DFT results

[DFT (PBEsol)] Bi2 Ni3 Sn2 (space group C2/m, monoclinic): shortest Bi–neighbor distance in the first coordination shell = 2.597 Å, distance from Bi to its farthest first-shell neighbor = 2.796 Å
[DFT (PBE)] Bi4 Cl1 O4 P1 (space group C2/m, monoclinic): shortest Bi–neighbor distance in the first coordination shell = 2.213 Å, distance from Bi to its farthest first-shell neighbor = 2.461 Å
[DFT (PBEsol)] Bi4 I1 O4 P1 (space group C2/m, monoclinic): shortest Bi–neighbor distance in the first coordination shell = 2.209 Å, distance from Bi to its farthest first-shell neighbor = 2.418 Å